Computed values

Q: What does r2SCAN+rVV10//rev-vdW-DF2 give for NH adlayer on Si-terminated NbSi₂(101̄2) (periodic surface cell of 1.53 square nanometres) (remark: not checked against measurements)?
A: The mean energy of formation per adsorbate from NH₃(g) and H₂(g) at 0.7 per nm² is -1.01 eV.